Relaxed structures from a DFT study of Co on Mo's site beside a vacancy of Se in free-standing monolayer 2H-MoSe2

They can include metastable forms and reference structures, such as a clean host or a free molecule. Learned potentials proposed many of the starting structures, and made any amorphous part.

A slab (CoMo35Se71, charge +2, net moment 1 μB), relaxed in r2SCAN+rVV10:
107
Lattice="19.822 0 0 -9.911 17.1663 0 0 0 19" pbc="T T F"
Se 3.292 1.934 7.82
Se 16.528 1.932 7.821
Se -1.671 4.775 7.818
Se 1.67 4.775 7.818
Se -6.599 13.331 7.838
Se 6.598 13.331 7.839
Se 9.91 13.314 7.827
Se -8.276 16.184 7.797
Se -4.959 16.214 7.838
Se 4.957 16.214 7.839
Se 8.275 16.185 7.799
Se 6.604 1.923 7.861
Se 9.91 1.917 7.873
Se 13.217 1.923 7.862
Se 4.958 4.772 7.878
Se 8.259 4.773 7.882
Se 11.562 4.772 7.882
Se 14.863 4.772 7.879
Se -3.313 7.625 7.875
Se -0.001 7.621 7.873
Se 3.311 7.625 7.874
Se 6.61 7.625 7.879
Se 9.91 7.623 7.883
Se 13.21 7.624 7.879
Se -4.959 10.481 7.873
Se -1.655 10.486 7.868
Se 1.654 10.486 7.868
Se 4.958 10.482 7.873
Se 8.258 10.473 7.868
Se 11.563 10.473 7.867
Se -3.303 13.348 7.858
Se 3.302 13.348 7.859
Se 0 13.352 7.866
Se -1.654 16.221 7.863
Se 1.653 16.221 7.863
Se -0.002 1.768 8.044
Co 9.912 16.904 9.301
Mo 3.271 0.017 9.466
Mo 6.589 0.014 9.51
Mo 9.91 0.007 9.525
Mo 13.231 0.014 9.511
Mo 16.548 0.017 9.467
Mo -1.651 2.926 9.468
Mo 1.649 2.925 9.467
Mo 4.938 2.855 9.524
Mo 8.252 2.862 9.534
Mo 11.568 2.862 9.535
Mo 14.882 2.855 9.525
Mo -3.29 5.709 9.535
Mo -0.001 5.67 9.505
Mo 3.288 5.71 9.534
Mo 6.604 5.722 9.542
Mo 9.91 5.72 9.544
Mo 13.216 5.722 9.542
Mo -1.658 8.575 9.528
Mo 1.657 8.575 9.528
Mo 4.959 8.577 9.537
Mo 8.259 8.58 9.539
Mo 11.562 8.58 9.54
Mo 14.862 8.576 9.537
Mo -3.308 11.446 9.525
Mo -0.001 11.441 9.525
Mo 3.307 11.446 9.525
Mo 6.617 11.446 9.523
Mo 9.911 11.439 9.518
Mo 13.204 11.446 9.523
Mo -4.97 14.308 9.503
Mo -1.659 14.311 9.519
Mo 1.657 14.311 9.519
Mo 4.969 14.308 9.504
Mo 8.264 14.305 9.473
Mo 11.558 14.305 9.473
Se -8.38 16.314 11.024
Se 8.379 16.316 11.024
Se 3.218 1.915 11.146
Se 16.603 1.915 11.147
Se -4.997 16.227 11.146
Se 4.995 16.226 11.147
Se 6.59 1.904 11.185
Se 9.91 1.906 11.191
Se 13.23 1.904 11.186
Se -1.62 4.736 11.191
Se 1.619 4.736 11.19
Se 4.947 4.76 11.189
Se 8.256 4.764 11.201
Se 11.564 4.764 11.201
Se 14.874 4.76 11.19
Se -3.301 7.623 11.192
Se 0 7.601 11.169
Se 3.3 7.624 11.191
Se 6.607 7.629 11.202
Se 9.91 7.628 11.202
Se 13.214 7.63 11.203
Se -4.962 10.497 11.186
Se -1.654 10.489 11.184
Se 1.652 10.489 11.184
Se 4.96 10.497 11.186
Se 8.262 10.496 11.19
Se 11.559 10.496 11.19
Se -6.628 13.375 11.164
Se -3.317 13.363 11.174
Se -0.001 13.357 11.177
Se 3.315 13.362 11.174
Se 6.627 13.375 11.165
Se 9.911 13.371 11.152
Se -1.666 16.22 11.174
Se 1.665 16.22 11.175

A slab (CoMo35Se71, charge +2, net moment 1 μB), relaxed in r2SCAN+rVV10:
107
Lattice="19.822 0 0 -9.911 17.1663 0 0 0 19" pbc="T T F"
Se 6.572 1.919 7.846
Se 9.904 1.913 7.841
Se 13.236 1.927 7.847
Se -1.664 4.837 7.777
Se 1.651 4.827 7.788
Se 4.945 4.776 7.846
Se 8.25 4.76 7.843
Se 11.558 4.763 7.843
Se 14.864 4.791 7.84
Se 6.605 7.618 7.839
Se 9.906 7.608 7.843
Se 13.21 7.621 7.838
Se -3.314 7.659 7.839
Se 3.311 7.656 7.839
Se -4.944 10.476 7.839
Se -1.647 10.506 7.84
Se 1.653 10.507 7.841
Se 4.951 10.483 7.84
Se 8.252 10.456 7.84
Se 11.567 10.453 7.842
Se -6.566 13.283 7.817
Se 6.591 13.307 7.823
Se 9.919 13.283 7.849
Se -3.298 13.354 7.845
Se 0.004 13.368 7.843
Se 3.309 13.36 7.846
Se -4.97 16.206 7.839
Se -1.663 16.228 7.846
Se 1.662 16.231 7.847
Se 4.967 16.212 7.828
Se 3.203 1.919 7.861
Se 16.586 1.933 7.859
Se 0 7.648 7.853
Se -8.246 16.101 7.853
Se 8.27 16.151 7.88
Mo 6.578 0.009 9.501
Mo 9.908 0.014 9.502
Mo 13.245 0.012 9.501
Mo 16.493 0.004 9.499
Se -0.036 1.402 9.485
Mo 4.912 2.873 9.501
Mo 8.242 2.857 9.503
Mo 11.564 2.86 9.502
Mo 14.891 2.896 9.5
Mo -1.656 3.104 9.498
Mo 1.631 3.078 9.499
Mo -0.006 5.704 9.5
Mo 6.599 5.718 9.503
Mo 9.903 5.708 9.503
Mo 13.212 5.723 9.503
Mo -3.307 5.757 9.502
Mo 3.294 5.753 9.502
Mo -1.66 8.602 9.502
Mo 1.66 8.602 9.502
Mo 4.96 8.582 9.503
Mo 8.253 8.56 9.503
Mo 11.562 8.557 9.503
Mo 14.858 8.58 9.503
Mo -3.3 11.443 9.502
Mo 3.307 11.449 9.502
Mo 6.604 11.419 9.502
Mo 9.909 11.389 9.502
Mo 13.227 11.408 9.502
Mo 0.003 11.458 9.502
Mo -8.184 14.191 9.501
Mo 8.217 14.22 9.5
Mo -4.965 14.289 9.501
Mo -1.651 14.317 9.502
Mo 1.658 14.319 9.502
Mo 4.977 14.304 9.501
Co 9.963 16.38 9.497
Mo -6.614 17.141 9.5
Se 3.2 1.919 11.14
Se 16.589 1.932 11.139
Se 0 7.647 11.15
Se -8.249 16.104 11.146
Se 8.272 16.155 11.115
Se 6.571 1.919 11.158
Se 9.905 1.912 11.163
Se 13.238 1.926 11.155
Se -1.663 4.835 11.223
Se 1.649 4.826 11.214
Se 4.944 4.775 11.158
Se 8.25 4.759 11.163
Se 11.558 4.762 11.162
Se 14.865 4.789 11.163
Se 6.604 7.619 11.167
Se 9.906 7.609 11.164
Se 13.21 7.621 11.167
Se -3.313 7.658 11.166
Se 3.31 7.655 11.166
Se -4.944 10.476 11.166
Se -1.647 10.505 11.164
Se 1.653 10.507 11.163
Se 4.951 10.484 11.165
Se 8.253 10.457 11.165
Se 11.567 10.454 11.163
Se -6.567 13.286 11.186
Se 6.592 13.31 11.179
Se 9.919 13.285 11.153
Se -3.298 13.355 11.159
Se 0.004 13.368 11.161
Se 3.31 13.361 11.157
Se -4.971 16.206 11.162
Se -1.663 16.228 11.157
Se 1.663 16.232 11.155
Se 4.969 16.213 11.171

A slab (CoMo35Se71, charge +2, net moment 3 μB), relaxed in r2SCAN+rVV10:
107
Lattice="19.822 0 0 -9.911 17.1663 0 0 0 19" pbc="T T F"
Se 3.317 1.922 7.821
Se 16.503 1.922 7.82
Se -1.672 4.777 7.835
Se 1.67 4.776 7.836
Se -6.589 13.322 7.841
Se 6.588 13.322 7.841
Se 9.911 13.323 7.839
Se -8.234 16.167 7.789
Se -4.936 16.202 7.833
Se 4.935 16.201 7.832
Se 8.232 16.168 7.79
Se 6.613 1.924 7.864
Se 9.91 1.914 7.871
Se 13.207 1.924 7.864
Se 4.959 4.779 7.881
Se 8.259 4.776 7.886
Se 11.561 4.776 7.886
Se 14.861 4.779 7.88
Se -3.309 7.626 7.886
Se -0.001 7.617 7.887
Se 3.307 7.626 7.886
Se 6.61 7.629 7.888
Se 9.91 7.624 7.887
Se 13.21 7.629 7.887
Se -4.954 10.476 7.879
Se -1.653 10.482 7.88
Se 1.652 10.482 7.88
Se 4.952 10.476 7.879
Se 8.254 10.476 7.876
Se 11.566 10.476 7.875
Se -3.296 13.342 7.867
Se -0.001 13.344 7.87
Se 3.294 13.342 7.867
Se -1.649 16.216 7.865
Se 1.647 16.216 7.865
Se -0.002 1.713 8.149
Co 9.912 16.728 9.322
Mo 3.323 0.019 9.466
Mo 6.597 0.008 9.513
Mo 9.91 0.006 9.528
Mo 13.223 0.008 9.513
Mo 16.496 0.02 9.465
Mo -1.683 2.922 9.474
Mo 1.682 2.921 9.474
Mo 4.95 2.863 9.525
Mo 8.261 2.862 9.536
Mo 11.559 2.862 9.536
Mo 14.87 2.864 9.524
Mo -3.298 5.715 9.546
Mo -0.001 5.679 9.527
Mo 3.296 5.715 9.546
Mo 6.605 5.724 9.548
Mo 9.91 5.722 9.549
Mo 13.216 5.724 9.548
Mo -1.654 8.574 9.542
Mo 1.653 8.574 9.542
Mo 4.957 8.577 9.547
Mo 8.262 8.582 9.547
Mo 11.558 8.582 9.547
Mo 14.863 8.578 9.547
Mo -6.607 11.444 9.531
Mo -3.308 11.441 9.536
Mo -0.001 11.44 9.536
Mo 3.307 11.441 9.536
Mo 6.606 11.444 9.531
Mo 9.91 11.441 9.524
Mo -8.237 14.307 9.476
Mo -4.964 14.303 9.51
Mo -1.65 14.307 9.526
Mo 1.649 14.307 9.526
Mo 4.962 14.303 9.51
Mo 8.237 14.307 9.477
Se -8.343 16.304 11.033
Se 8.341 16.305 11.032
Se 9.911 13.38 11.147
Se 3.248 1.908 11.153
Se 6.599 1.905 11.185
Se 9.91 1.903 11.197
Se 13.221 1.905 11.184
Se 16.572 1.908 11.152
Se -1.634 4.734 11.203
Se 1.631 4.734 11.203
Se 4.953 4.76 11.198
Se 8.257 4.764 11.205
Se 11.563 4.764 11.205
Se 14.868 4.76 11.198
Se -3.302 7.624 11.204
Se -0.001 7.602 11.189
Se 3.3 7.623 11.204
Se 6.61 7.631 11.21
Se 9.91 7.628 11.211
Se 13.211 7.631 11.209
Se -4.958 10.494 11.199
Se -1.654 10.488 11.197
Se 1.653 10.489 11.197
Se 4.957 10.494 11.199
Se 8.26 10.5 11.195
Se 11.56 10.5 11.195
Se -6.62 13.371 11.174
Se -3.31 13.36 11.181
Se 0 13.355 11.189
Se 3.309 13.36 11.181
Se 6.619 13.372 11.174
Se -4.976 16.219 11.157
Se -1.662 16.219 11.18
Se 1.66 16.219 11.179
Se 4.974 16.219 11.157

A slab (CoMo35Se71, net moment 1 μB), relaxed in r2SCAN+rVV10:
107
Lattice="19.822 0 0 -9.911 17.1663 0 0 0 19" pbc="T T F"
Se 3.332 1.939 7.82
Se 16.52 1.916 7.826
Se -1.655 4.762 7.838
Se 1.666 4.76 7.839
Se 6.573 13.314 7.849
Se -8.268 16.209 7.825
Se -4.935 16.21 7.835
Se 4.923 16.197 7.841
Se 8.204 16.151 7.781
Se 6.619 1.924 7.875
Se 9.916 1.917 7.891
Se 13.216 1.919 7.875
Se 4.966 4.784 7.889
Se 8.266 4.778 7.901
Se 11.568 4.776 7.902
Se 14.87 4.774 7.892
Se -3.305 7.622 7.896
Se 0 7.622 7.886
Se 3.305 7.623 7.891
Se 6.611 7.632 7.901
Se 9.915 7.631 7.907
Se 13.216 7.631 7.903
Se -4.958 10.486 7.897
Se -1.656 10.484 7.889
Se 1.646 10.482 7.888
Se 4.948 10.474 7.892
Se 8.257 10.482 7.89
Se 11.565 10.487 7.893
Se -6.599 13.344 7.857
Se -3.303 13.347 7.88
Se -0.006 13.346 7.883
Se 3.286 13.337 7.875
Se 9.91 13.336 7.851
Se -1.646 16.215 7.875
Se 1.643 16.213 7.876
Se 0.012 1.679 8.079
Co 9.827 16.775 9.31
Mo 6.604 0.004 9.52
Mo 9.911 0.002 9.539
Mo 13.217 0.002 9.521
Mo 16.5 0.006 9.462
Mo 3.34 0.057 9.461
Mo -1.621 2.888 9.453
Mo 1.659 2.88 9.455
Mo 4.957 2.871 9.527
Mo 8.262 2.865 9.548
Mo 11.573 2.861 9.549
Mo 14.882 2.857 9.526
Mo -3.28 5.704 9.547
Mo 0.006 5.684 9.521
Mo 3.289 5.71 9.544
Mo -1.652 8.574 9.546
Mo 1.652 8.574 9.544
Mo -3.305 11.445 9.546
Mo -0.004 11.44 9.544
Mo 3.296 11.439 9.543
Mo 6.602 11.44 9.541
Mo -6.612 11.459 9.544
Mo 9.908 11.452 9.536
Mo -8.25 14.328 9.488
Mo -4.967 14.316 9.519
Mo -1.655 14.31 9.536
Mo 1.647 14.305 9.535
Mo 4.948 14.297 9.516
Mo 8.222 14.3 9.479
Mo 6.61 5.729 9.557
Mo 9.916 5.724 9.562
Mo 13.224 5.724 9.558
Mo -4.953 8.579 9.558
Mo 4.951 8.574 9.555
Mo 8.26 8.588 9.559
Mo 11.567 8.588 9.561
Se 8.321 16.291 11.031
Se -8.379 16.373 10.996
Se 16.61 1.904 11.139
Se 3.24 1.926 11.157
Se 6.596 1.904 11.19
Se 9.916 1.905 11.202
Se 13.239 1.9 11.191
Se -1.599 4.706 11.191
Se 1.616 4.706 11.188
Se 4.947 4.763 11.198
Se 8.26 4.766 11.214
Se 11.573 4.764 11.214
Se 14.887 4.751 11.199
Se -3.292 7.611 11.206
Se 0.002 7.597 11.186
Se 3.293 7.611 11.207
Se 6.606 7.633 11.217
Se 9.914 7.635 11.218
Se 13.221 7.631 11.219
Se -4.96 10.501 11.205
Se -1.654 10.486 11.203
Se 1.646 10.483 11.201
Se 4.95 10.491 11.203
Se 8.261 10.507 11.205
Se 11.558 10.512 11.205
Se -6.63 13.396 11.181
Se -3.318 13.366 11.188
Se -0.005 13.354 11.195
Se 3.303 13.355 11.189
Se 6.607 13.368 11.179
Se 9.905 13.402 11.154
Se -4.985 16.236 11.161
Se -1.662 16.219 11.189
Se 1.659 16.216 11.189
Se 4.975 16.218 11.156

A slab (CoMo35Se71, net moment 3 μB), relaxed in r2SCAN+rVV10:
107
Lattice="19.822 0 0 -9.911 17.1663 0 0 0 19" pbc="T T F"
Se 3.331 1.885 7.802
Se 6.619 1.91 7.841
Se 9.91 1.907 7.839
Se 13.202 1.911 7.841
Se 16.488 1.885 7.801
Se -1.669 4.795 7.796
Se 1.668 4.795 7.797
Se 8.261 4.77 7.842
Se 11.559 4.77 7.842
Se 6.609 7.633 7.841
Se 9.91 7.629 7.843
Se 13.211 7.633 7.841
Se -3.312 7.653 7.832
Se 3.31 7.652 7.832
Se -4.951 10.489 7.84
Se -1.648 10.49 7.839
Se 1.647 10.49 7.839
Se 4.949 10.489 7.84
Se 8.256 10.486 7.842
Se 11.565 10.486 7.842
Se -6.588 13.329 7.827
Se -3.297 13.346 7.843
Se 3.295 13.346 7.843
Se 6.586 13.329 7.827
Se -0.001 13.351 7.841
Se -4.938 16.196 7.836
Se -1.649 16.213 7.842
Se 1.648 16.213 7.842
Se 4.936 16.196 7.835
Se 4.957 4.781 7.853
Se 14.863 4.781 7.853
Se -0.001 7.615 7.863
Se 9.91 13.338 7.852
Se -8.26 16.202 7.887
Se 8.258 16.202 7.886
Mo 3.367 0.012 9.5
Mo 6.611 -0.001 9.5
Mo 9.91 0.001 9.5
Mo 13.209 -0.001 9.5
Mo 16.452 0.012 9.5
Se -0.001 1.561 9.502
Mo 4.972 2.857 9.5
Mo 8.265 2.861 9.5
Mo 11.555 2.861 9.5
Mo 14.849 2.857 9.5
Mo 1.873 3.003 9.501
Mo 17.946 3.005 9.5
Mo -0.001 5.675 9.5
Mo 6.614 5.729 9.5
Mo 9.91 5.722 9.5
Mo 13.207 5.729 9.5
Mo -3.303 5.766 9.5
Mo 3.301 5.766 9.5
Mo -4.958 8.589 9.5
Mo -1.664 8.589 9.5
Mo 1.662 8.589 9.5
Mo 4.956 8.589 9.5
Mo 8.257 8.582 9.5
Mo 11.563 8.582 9.5
Mo -6.599 11.436 9.5
Mo -3.298 11.441 9.5
Mo -0.001 11.444 9.5
Mo 3.297 11.441 9.5
Mo 6.597 11.436 9.5
Mo 9.91 11.43 9.5
Mo -8.208 14.266 9.5
Mo -4.952 14.291 9.5
Mo -1.649 14.305 9.5
Mo 1.647 14.305 9.5
Mo 4.951 14.291 9.5
Mo 8.206 14.266 9.5
Co 9.91 16.484 9.501
Se 4.958 4.781 11.147
Se 14.863 4.781 11.147
Se -0.001 7.615 11.137
Se 9.91 13.338 11.148
Se -8.26 16.201 11.115
Se 8.257 16.201 11.115
Se 3.332 1.885 11.199
Se 6.619 1.91 11.159
Se 9.91 1.907 11.16
Se 13.201 1.911 11.159
Se 16.488 1.885 11.199
Se -1.67 4.796 11.204
Se 1.668 4.795 11.203
Se 8.261 4.77 11.158
Se 11.559 4.77 11.158
Se 6.609 7.633 11.159
Se 9.91 7.629 11.156
Se 13.211 7.633 11.159
Se -3.312 7.653 11.167
Se 3.31 7.653 11.167
Se -4.951 10.489 11.159
Se -1.648 10.491 11.16
Se 1.647 10.491 11.16
Se 4.949 10.489 11.159
Se 8.256 10.486 11.157
Se 11.565 10.486 11.157
Se -6.588 13.328 11.173
Se -3.296 13.346 11.157
Se 3.295 13.346 11.157
Se 6.586 13.328 11.173
Se -0.001 13.351 11.158
Se -4.938 16.196 11.165
Se -1.649 16.212 11.158
Se 1.648 16.213 11.158
Se 4.936 16.196 11.165

A slab (CoMo35Se71, net moment 1 μB), relaxed in r2SCAN+rVV10:
107
Lattice="19.822 0 0 -9.911 17.1663 0 0 0 19" pbc="T T F"
Se 3.322 1.903 7.817
Se 6.617 1.908 7.841
Se 9.918 1.905 7.834
Se 13.224 1.903 7.839
Se 16.544 1.874 7.837
Se -1.651 4.804 7.776
Se 1.667 4.786 7.794
Se 4.966 4.786 7.834
Se 8.268 4.769 7.828
Se 11.566 4.766 7.829
Se 14.869 4.773 7.832
Se 0.004 7.622 7.845
Se 6.613 7.636 7.832
Se 9.914 7.631 7.837
Se 13.214 7.635 7.83
Se -3.309 7.658 7.819
Se 3.308 7.655 7.818
Se -4.956 10.5 7.84
Se -1.652 10.497 7.835
Se 1.645 10.495 7.836
Se 4.946 10.486 7.841
Se -6.609 13.351 7.848
Se -0.005 13.354 7.843
Se -1.654 16.214 7.841
Se 1.654 16.211 7.844
Se 8.258 10.489 7.851
Se 11.562 10.494 7.851
Se 3.296 13.346 7.851
Se 6.582 13.318 7.851
Se 9.906 13.345 7.895
Se -3.311 13.359 7.852
Se -4.967 16.212 7.854
Se 4.952 16.19 7.859
Se 8.263 16.18 7.953
Se -8.339 16.257 7.994
Mo 9.912 0.001 9.497
Mo 3.363 0.058 9.533
Mo 4.964 2.876 9.49
Mo 8.269 2.866 9.49
Mo 11.57 2.861 9.49
Mo 14.877 2.863 9.49
Mo 1.786 2.955 9.473
Mo 18.076 2.995 9.469
Mo 0.005 5.684 9.482
Mo 6.62 5.73 9.485
Mo 9.917 5.72 9.488
Mo 13.216 5.726 9.483
Mo -3.297 5.758 9.471
Mo 3.304 5.764 9.475
Mo -4.955 8.588 9.489
Mo -1.658 8.587 9.488
Mo 1.66 8.587 9.49
Mo 4.952 8.58 9.492
Mo 8.26 8.578 9.497
Mo 11.568 8.579 9.496
Mo -6.599 11.441 9.508
Mo -3.301 11.443 9.499
Mo -0.004 11.444 9.498
Mo 3.292 11.435 9.502
Mo 6.588 11.418 9.511
Mo 9.908 11.422 9.52
Mo -8.211 14.268 9.546
Mo -4.966 14.302 9.516
Mo -1.651 14.31 9.502
Mo 1.645 14.303 9.504
Mo 4.944 14.281 9.521
Mo 6.557 17.149 9.54
Mo -3.3 17.163 9.503
Mo 3.304 17.163 9.505
Mo 8.182 14.233 9.552
Co 9.837 16.413 9.642
Se 0.004 1.458 9.894
Se 6.617 1.921 11.147
Se 9.918 1.912 11.149
Se 4.96 4.794 11.131
Se 8.266 4.771 11.146
Se 11.569 4.769 11.144
Se 14.875 4.783 11.13
Se -3.306 7.642 11.148
Se 0.001 7.613 11.13
Se 6.609 7.626 11.15
Se 9.916 7.622 11.149
Se 13.219 7.626 11.148
Se 3.324 1.938 11.182
Se 13.224 1.919 11.15
Se 16.538 1.912 11.169
Se -1.666 4.782 11.168
Se 1.677 4.769 11.159
Se 3.305 7.64 11.155
Se -4.947 10.483 11.157
Se -1.651 10.486 11.155
Se 1.64 10.483 11.157
Se 4.936 10.468 11.163
Se 8.251 10.468 11.167
Se 11.572 10.474 11.164
Se -6.579 13.321 11.197
Se -3.299 13.349 11.159
Se -0.006 13.349 11.159
Se 3.28 13.336 11.167
Se 6.553 13.286 11.204
Se 9.91 13.312 11.186
Se 8.177 16.117 11.224
Se -8.243 16.185 11.177
Se -4.938 16.214 11.181
Se -1.647 16.217 11.159
Se 1.645 16.215 11.159
Se 4.919 16.193 11.185

A slab (CoMo35Se71, net moment 1 μB), relaxed in r2SCAN+rVV10:
107
Lattice="19.822 0 0 -9.911 17.1663 0 0 0 19" pbc="T T F"
Se 3.33 1.884 7.805
Se 6.618 1.911 7.842
Se 9.91 1.907 7.84
Se 13.201 1.909 7.84
Se 16.497 1.895 7.801
Se -1.668 4.785 7.803
Se 1.671 4.805 7.789
Se 8.261 4.77 7.842
Se 11.559 4.769 7.841
Se 6.609 7.633 7.841
Se 9.91 7.629 7.844
Se 13.211 7.631 7.841
Se -3.311 7.65 7.831
Se 3.311 7.658 7.831
Se -4.951 10.488 7.84
Se -1.649 10.49 7.839
Se 1.646 10.491 7.839
Se 4.949 10.491 7.84
Se 8.255 10.486 7.842
Se 11.564 10.485 7.842
Se -6.59 13.329 7.827
Se -3.297 13.345 7.843
Se 3.295 13.348 7.842
Se 6.584 13.329 7.826
Se -0.001 13.351 7.841
Se -4.936 16.194 7.834
Se -1.649 16.212 7.841
Se 1.648 16.212 7.841
Se 4.941 16.201 7.838
Se 4.957 4.784 7.854
Se 14.863 4.779 7.856
Se -0.002 7.612 7.865
Se 9.908 13.337 7.852
Se -8.262 16.206 7.888
Se 8.262 16.198 7.882
Mo 3.369 0.007 9.5
Mo 9.91 0 9.5
Mo 13.208 0.001 9.5
Mo 16.466 0.019 9.5
Se 0.009 1.557 9.501
Mo 14.85 2.85 9.5
Mo 4.97 2.858 9.5
Mo 8.265 2.861 9.5
Mo 11.557 2.861 9.5
Mo 1.877 3.03 9.501
Mo 17.957 2.984 9.5
Mo 0.001 5.667 9.5
Mo 6.614 5.729 9.5
Mo 9.91 5.721 9.5
Mo 13.206 5.728 9.5
Mo -3.3 5.764 9.5
Mo 3.303 5.774 9.5
Mo -4.957 8.586 9.499
Mo -1.665 8.588 9.499
Mo 1.663 8.59 9.499
Mo 4.956 8.592 9.5
Mo 8.257 8.583 9.5
Mo 11.564 8.582 9.5
Mo -6.599 11.436 9.499
Mo -3.298 11.439 9.499
Mo -0.001 11.443 9.499
Mo 3.296 11.442 9.499
Mo 6.597 11.437 9.499
Mo 9.91 11.429 9.5
Mo -8.212 14.266 9.5
Mo -4.954 14.291 9.499
Mo -1.649 14.305 9.499
Mo 1.647 14.306 9.499
Mo 4.951 14.292 9.499
Mo 8.203 14.264 9.5
Co 9.9 16.487 9.5
Mo -3.298 17.164 9.5
Se 4.957 4.784 11.146
Se 14.863 4.779 11.144
Se -0.002 7.612 11.134
Se 9.908 13.337 11.147
Se -8.262 16.206 11.112
Se 8.263 16.198 11.117
Se 3.331 1.883 11.195
Se 6.618 1.91 11.158
Se 9.91 1.906 11.159
Se 13.201 1.909 11.16
Se 16.496 1.895 11.198
Se -1.668 4.785 11.196
Se 1.671 4.806 11.211
Se 8.261 4.77 11.158
Se 11.559 4.769 11.158
Se 6.609 7.634 11.158
Se 9.91 7.629 11.156
Se 13.212 7.632 11.159
Se -3.311 7.65 11.168
Se 3.311 7.659 11.168
Se -4.951 10.488 11.158
Se -1.649 10.49 11.16
Se 1.646 10.491 11.16
Se 4.949 10.492 11.159
Se 8.255 10.486 11.157
Se 11.565 10.486 11.157
Se -6.59 13.329 11.172
Se -3.297 13.345 11.156
Se 3.295 13.348 11.157
Se 6.584 13.328 11.173
Se -0.001 13.351 11.157
Se -4.936 16.194 11.165
Se -1.649 16.212 11.158
Se 1.648 16.212 11.158
Se 4.941 16.201 11.161

A slab (CoMo35Se71, net moment 3 μB), relaxed in r2SCAN+rVV10:
107
Lattice="19.822 0 0 -9.911 17.1663 0 0 0 19" pbc="T T F"
Se 3.342 1.927 7.816
Se 16.517 1.914 7.835
Se 1.657 4.817 7.809
Se 6.571 13.314 7.841
Se 9.91 13.326 7.845
Se -8.262 16.196 7.827
Se -4.938 16.204 7.847
Se 4.926 16.199 7.844
Se 8.207 16.15 7.782
Se 6.625 1.916 7.876
Se 9.918 1.912 7.889
Se 13.216 1.917 7.879
Se -1.654 4.753 7.865
Se 4.964 4.785 7.883
Se 8.268 4.773 7.894
Se 11.57 4.772 7.9
Se 14.874 4.772 7.901
Se -3.304 7.618 7.903
Se -0.008 7.626 7.898
Se 3.307 7.646 7.879
Se 6.612 7.631 7.89
Se 9.917 7.627 7.899
Se 13.219 7.626 7.902
Se -4.955 10.481 7.898
Se -1.657 10.484 7.894
Se 1.642 10.488 7.885
Se 4.947 10.483 7.882
Se 8.256 10.478 7.88
Se 11.568 10.481 7.888
Se -6.596 13.335 7.855
Se -3.302 13.343 7.884
Se -0.007 13.347 7.885
Se 3.285 13.341 7.872
Se -1.648 16.213 7.88
Se 1.643 16.213 7.877
Se 0.036 1.699 8.179
Co 9.833 16.752 9.302
Mo 3.339 0.033 9.484
Mo 6.604 0.002 9.528
Mo 9.912 0.001 9.541
Mo 13.216 0 9.525
Mo 16.499 0.002 9.471
Mo 4.963 2.863 9.524
Mo 8.265 2.861 9.546
Mo 11.571 2.859 9.549
Mo 14.877 2.851 9.538
Mo 18.152 2.881 9.494
Mo 1.754 2.97 9.471
Mo 0.009 5.693 9.534
Mo 3.294 5.738 9.528
Mo 6.612 5.727 9.546
Mo 1.654 8.584 9.543
Mo 4.955 8.585 9.545
Mo 8.26 8.584 9.549
Mo -3.306 11.443 9.549
Mo -0.005 11.442 9.547
Mo 3.297 11.442 9.539
Mo 6.601 11.441 9.532
Mo 9.907 11.444 9.528
Mo -6.61 11.452 9.543
Mo -8.252 14.307 9.486
Mo -4.966 14.308 9.523
Mo -1.655 14.307 9.54
Mo 1.647 14.305 9.536
Mo 4.949 14.295 9.513
Mo 8.221 14.288 9.472
Mo -3.284 5.708 9.561
Mo 9.916 5.721 9.556
Mo 13.222 5.721 9.56
Mo -4.954 8.577 9.561
Mo -1.657 8.58 9.555
Mo 11.567 8.584 9.556
Se -8.385 16.348 11.01
Se 8.332 16.279 11.031
Se 9.901 13.384 11.149
Se 3.265 1.901 11.172
Se 6.6 1.907 11.192
Se 9.915 1.904 11.203
Se 13.228 1.897 11.196
Se 16.576 1.889 11.166
Se -1.611 4.719 11.208
Se 1.65 4.756 11.21
Se 4.948 4.769 11.185
Se 8.258 4.767 11.208
Se 11.568 4.763 11.213
Se 14.88 4.751 11.206
Se -3.297 7.618 11.216
Se 0.003 7.611 11.193
Se 3.303 7.63 11.2
Se 6.607 7.632 11.206
Se 9.911 7.633 11.211
Se 13.216 7.629 11.218
Se -4.962 10.498 11.207
Se -1.654 10.491 11.209
Se 1.65 10.489 11.202
Se 4.953 10.495 11.197
Se 8.258 10.502 11.195
Se 11.556 10.505 11.2
Se -6.631 13.386 11.183
Se -3.317 13.362 11.192
Se -0.003 13.355 11.198
Se 3.305 13.355 11.187
Se 6.608 13.364 11.175
Se -4.978 16.219 11.173
Se -1.66 16.217 11.194
Se 1.658 16.214 11.191
Se 4.973 16.21 11.16
